| Crystal | Symmetry | Case | Theory | Result |
|---|---|---|---|---|
| θ-Al2O3 | C2/m | Ga on Al's site next to interstitial H, charge -1, C1 symmetry, atom: the defect's H, with 2 Al as neighbours | DFT-r2SCAN | single-atom (Einstein) wavenumber (stiffest axis, with all other atoms held) 2050 cm-1; single-atom (Einstein) wavenumber (middle axis, with all other atoms held) 1793 cm-1; single-atom (Einstein) wavenumber (softest axis, with all other atoms held) 1205 cm-1 |
| h-BN | P63/mmc | O atom occupying a N lattice site neighboring a missing B atom, at the measured lattice, charge -2, C2 symmetry, atom: the defect's O, with 2 B as neighbours | DFT-HSE06 | single-atom (Einstein) wavenumber (stiffest axis, with all other atoms held) 978 cm-1 |